## Y$_3$ZrIr$_2$Rh$_2$ (No. 99), 2 + 2 superlattice
MS0 results
remark: doubtful: it includes the strain energy of another functional's geometry
formation energy per atom: -0.81 eV/atom

## KNaIn$_2$As$_2$ (No. 8), 1 + 1 superlattice
PBEsol results
atomic volume: 28.7 Å³/atom

## Sc$_2$AlGaN$_4$ (No. 6), 1 + 1 superlattice
PBEsol results
speed of sound (shear waves, polycrystal): 3.422 km s⁻¹
elastic Debye temperature θ$_D$: 495.8 K

## Co$_8$N (No. 225)
PBEsol+DMFT results
largest screened d-shell local moment in the paramagnetic phase: 1.180 Bohr magnetons
largest instantaneous d-electron local moment: 1.742 Bohr magnetons
quasiparticle mass enhancement 1/Z: 2.390

## Mg3ZnS2Te2 (Pmm2)
HSE06 results
ρ: 3.537 g/cm³
avg. NN distance r$_{NN}$: 2.514 Å
lattice constant a: 4.223 Å
b-axis length: 8.545 Å
c-axis length: 5.955 Å
average nearest-neighbor distance around S (CN = 4): 2.482 Å

## 1T-ZrTe2 (P-3m1)
BEEF-vdW results
atomic volume: 32.1 Å³/atom

## MgCuAgSnTe$_4$ (No. 3), 2 + 2 superlattice
PET-MAD-S 1.6 (machine-learned potential) results
formation energy per atom: -0.39 eV/atom

## Ba$_2$PtCuBi$_2$ (No. 187)
LDA results
calculated bandgap energy: 0.00 eV

## PtAuAl (No. 65), 1 + 1 superlattice
HSE06 results
atomic volume: 15.5 Å³/atom

## LuVCo4 (F-43m)
TASK results
magnetization M: 1.41 Bohr magnetons per atom

## Ge$_2$InGaBi$_2$Se$_2$ (No. 156), 1 + 1 superlattice
r2SCAN+D3(BJ) results
atomic volume: 29.2 Å³/atom

## SrAuBi (P63mc)
PBEsol results
formation energy per atom: -0.76 eV/atom

## V6PdPt (Pm-3), 1 + 1 superlattice
HSE06 results
formation energy per atom: -0.35 eV/atom

## MgSnSi$_2$O$_6$, free-standing 2D crystal, two layers, parallel, Sn over Si
HSE06+D3 results
calculated bandgap energy: 3.54 eV

## cubic VN
PBEsol results
density of states within about 0.4 eV of the Fermi energy: 0.828 states/eV per atom

## Cd$_3$MgS$_4$ (No. 160)
DD-r2SCANH results
calculated bandgap energy: 2.94 eV

## ZrNbCN (No. 51)
HSE06 results
atomic volume: 11.5 Å³/atom

## PdPtNi$_2$Ge$_2$ (No. 99), 1 + 1 superlattice
PET-OMat-S (machine-learned potential) results
K$_0$: 172 GPa

## Zr$_2$TaSb (No. 123)
r2SCAN results
lattice constant a: 3.651 Å
c-axis length: 6.319 Å
ρ: 9.563 g/cm³
avg. NN distance r$_{NN}$: 3.025 Å
average nearest-neighbor distance around Sb (CN = 10): 3.056 Å

## AgPtB (No. 164), 4 + 4 superlattice
vdW-DF3-opt1 results
formation energy per atom: 0.26 eV/atom

## BSe, free-standing 2D crystal, two layers, turned 180°, Se over a hollow
HSE06+D3 results
calculated smallest direct gap: 4.007 eV
interlayer binding energy of the bilayer: 0.211 J/m²

## MnFeCoGa (I-4m2), 3 + 3 superlattice
r2SCAN results
density of states within about 0.4 eV of the Fermi energy: 0.578 states/eV per atom
spin polarization near E$_F$: -35.22 %
maximum local spin moment: 3.695 Bohr magnetons

## AgGaSe$_2$ (No. 115)
optPBE-vdW results
K$_0$: 49 GPa
measured: AgGaSe2 (chalcopyrite, I-42d): bulk modulus = 65 GPa

## rutile SnO$_2$ (No. 136)
HSE06 results
calculated bandgap energy: 2.84 eV
measured: band gap = 3.6 eV (n-type)

## V6AlGa (Pm-3), 1 + 1 superlattice
r2SCAN results
remark: doubtful
formation energy per atom: -0.21 eV/atom

## AgGa$_3$AsPSe$_2$ (No. 6), 2 + 2 superlattice
HSE06 results
average nearest-neighbor distance around As (CN = 4): 2.441 Å
average nearest-neighbor distance around P (CN = 4): 2.381 Å

## Ir$_2$Co$_2$SiGe (No. 99), 1 + 1 superlattice
r2SCAN results
ρ: 12.97 g/cm³
avg. NN distance r$_{NN}$: 2.355 Å
lattice constant a: 3.603 Å
c-axis length: 5.948 Å
average nearest-neighbor distance around Si (CN = 9): 2.447 Å
average nearest-neighbor distance around Ge (CN = 9): 2.492 Å

## MgVIrZn (No. 216)
LDA results
Poisson's ratio ν$_H$ in the Hill approximation: 0.356
polycrystalline P-wave velocity: 5.014 km s⁻¹
speed of sound (shear waves, polycrystal): 2.369 km s⁻¹
elastic Debye temperature θ$_D$: 331.9 K

## VWO$_4$ (No. 31), 2 + 2 superlattice
MACE-MPA-0 (machine-learned potential) results
remark: doubtful: it relaxed to a cell whose proportions differ from the given one's by over 8%
elastic Debye temperature θ$_D$: 365.9 K

## BaWNiAs$_2$ (No. 119)
LDA results
density of states within about 0.4 eV of the Fermi energy: 0.710 states/eV per atom

## MoCr$_5$AlGa (No. 115), 2 + 2 superlattice
r2SCAN results
calculated bandgap energy: 0.00 eV

## Pt$_3$PdCoNiSi$_3$Ge$_3$ (No. 6), 1 + 1 superlattice
OFR2 results
density of states within about 0.4 eV of the Fermi energy: 0.187 states/eV per atom